Within PBEsol on HSE06 geometries, Y substituting for Si (Y_{Si}) in low quartz (SiO2) (charge +1, spin 1, about C1 symmetry, nucleus: Si with 4 O at 1.60 to 1.66 Å, 1.66 Å from the atom with the most spin) (remark: a lower, rearranged state exists; the isotropic part lacks core polarization) is found to have an isotropic hyperfine constant a(²⁹Si) of 20.3 MHz and a ²⁹Si anisotropic hyperfine parameter b (with A∥ = a + 2b) of 0.66 MHz. Ir substituting for Zr (Ir_{Zr}) in monoclinic ZrO2 in P21/c was studied in HSE, where its distance between Ir and its nearest neighbor O in the +3 charge state equals 1.84 Å, its off-centre displacement of the Ir atom at charge +3 equals 0.05 Å, its distance between Ir and its nearest neighbor O in the +2 charge state equals 1.86 Å, its off-centre displacement of the Ir atom at charge +2 equals 0.30 Å, its distance between Ir and its nearest neighbor O in the +1 charge state equals 1.91 Å and its off-centre displacement of the Ir atom at charge +1 equals 0.25 Å. Within r2SCAN+rVV10, the reaction HfCp(NMe2)3 → Hf(C5H5)(NMe2)2* + NMe2* (HfCp(NMe2)3 = (cyclopentadienyl)tris(dimethylamido)hafnium) at a full inhibitor layer of trimethoxy(phenyl)silane (bound by SiPh(OMe)3 → SiC9H13O3* + ½ H2; 1.3 per nm²) on W(110) (clean surface) (simulation cell cross-section 1.48 nm²) (remark: not checked against measurements; from a constrained structure, not a true saddle) is found to have an apparent activation energy relative to the separated reactants of 2.42 eV, an activation energy Ea referenced to the adsorbed state of 3.60 eV and a shift of the transition-state energy by the inhibitor, inhibited less uninhibited surface, each at its best site of 5.39 eV. Within harmonic transition-state theory on optB88-vdW//rev-vdW-DF2, CO2(ads) → CO(ads) + O(ads) on Mo(110) at an O precoverage of 10.7 nm⁻² (cell cross-section 1.12 nm^2) (remark: the same calculation in rev-vdW-DF2 missed its lab check on clean surfaces' barriers; the layer has a lower arrangement that the search missed; any barrier to entering the layer is left out) is found to have a log10 of the probability of reaction per impinging gas molecule at 300 °C, provided the layer does not block it of -1.0. the transition state of the gas-phase reaction HfI4 + Si(OH)3(Si(OH)3) → Hf(Si(OH)3)I3 + SiI(OH)3 (singlet path; second reactant: a molecular model of an oxygen vacancy, which is an Si-Si bond; surface modeled: silica) was studied in ωB97X-D3(BJ) (remark: another of the model's groups binds in the highest saddle, which may lie too low), where its Si-I distance (forming bond) equals 2.45 Å and its Mayer bond order of the forming Si-I bond equals 0.97. Within ωB97X-D3(BJ), the gas-phase reaction MoF6 + C6H5OH → Mo(OC6H5)F5 + HF (second reactant: a molecular model of a phenolic hydroxyl; surface modeled: an oxidised carbon mask, or a resist) is found to have a length of the reacting Mo–F bond in the first reactant of 1.82 Å, a Mayer bond order in reactant 1 of the Mo–F bond involved in the reaction of 0.97, a Hirshfeld charge of Mo in the first reactant of 1.15 e, a r(H-O) for the reacting bond of reactant 2 of 0.96 Å and a Mayer bond order of the reacting H-O bond in the second reactant of 0.96. Within rev-vdW-DF2, the decomposition of adsorbed TaNF3 to adsorbed TaNF2 and adsorbed F on the nitrogen-terminated (10-11) face of ε-TaN is found to have a d(Ta–F) at the transition state for the bond being cleaved of 3.06 Å, a ν_imag of the transition state (magnitude, slab frozen) of 19 cm⁻¹, a net QTAIM charge on the adsorbate in the transition state of -0.96 e and a zero-point energy correction to the forward activation energy of -0.01 eV. Y on B's site in Al7BN8 in Cm (an ordered alloy) was studied in r²SCAN, where its unpaired-electron count n_unp at a net charge of +1 equals 1 and its unpaired-electron count n_unp at a net charge of 0 equals 0.0. interstitial H in a non-crystalline In-Ga-Zn mixed oxide (In:Ga:Zn = 3:1:1 by moles of metal) (N = 168 atoms, sample 7) was studied in DD-PBE0 + transition-state theory with r2SCAN prefactors (remark: a learned potential made the glass; the activation energy is too high, to judge by measurements), where its log D (base 10, D in cm²/s) for the +1 charge state at 100 °C equals -17.9, its log D (base 10, D in cm²/s) for the +1 charge state at 200 °C equals -14.4, its log D (base 10, D in cm²/s) for the +1 charge state at 300 °C equals -12.1 and its log D (base 10, D in cm²/s) for the +1 charge state at 400 °C equals -10.5. Within transition-state theory on rev-vdW-DF2//r2SCAN+rVV10, the reaction H2 → H* + H* on Co(0001) (clean surface) (0.84 nm² supercell, gas pressure 10 Pa) (remark: r2SCAN+rVV10 missed its lab check on barriers) is found to have a log10 of the backward rate constant (s⁻¹) at 250 °C of 7.7 and a log10 of the probability of reaction per gas-surface collision at 250 °C of 0.0. a Si dangling bond back-bonded to three C atoms near the interface of SiO2 on the polar faces of 4H-SiC (model 2) (d = 0.8 Å into 4H-SiC, interface 1: SiO2/Si-face 4H-SiC(0001)) was studied in r²SCAN (remark: one site in one model; the same calculation in HSE06 failed its lab check), where its effective correlation energy U for defect charge q = 0 equals 1.25 eV. Within RPBE + Boltzmann transport, NiAs-type RhTe (remark: the same calculation in r2SCAN missed its lab check) is found to have a ρa(673 K), phonon-limited of 64.9 μΩ·cm, a c-axis phonon-limited resistivity at 673 K of 56.0 μΩ·cm and a phonon-limited electrical resistivity at 673 K, averaged over directions of 61.6 μΩ·cm. gas-phase cleavage of W(CO)4(NH3)⁺ into W(CO)3(NH3) and CO with charge retention on CO was studied in ωB97M-V//ωB97X-D3(BJ) (remark: not checked against measurements; far from the other functionals), where its dissociation energy at 0 K equals 8.88 eV. polar orthorhombic (Pca21) ZrO2 with Te on 3.12% of the cation sites (stress-free, one quasi-random Zr31TeO64 cell, uniform polarization reversal with oxygen crossing the cation planes, through Pbcm) was studied in HSE06 on r2SCAN+rVV10 geometries (remark: not checked against measurements), where its energy barrier for polarization reversal equals 168.5 meV per formula unit. Within r2SCAN-D4//PBE0-D3(BJ), the gas-phase reaction Sb(iPr)3 → Sb(iPr)2 + iPr is found to have a bond dissociation enthalpy at 298 K of 191.0 kJ/mol. the gas-phase reaction SiH3(CH2SiMe3) → SiH2 + SiMe4 was studied in transition-state theory on ωB97M-V//PBE0-D3(BJ) (remark: not checked against measurements), where its log10 k∞ (s⁻¹) at 200 °C equals -19.2, its log10 k∞ (s⁻¹) at 300 °C equals -13.5 and its log10 k∞ (s⁻¹) at 400 °C equals -9.4.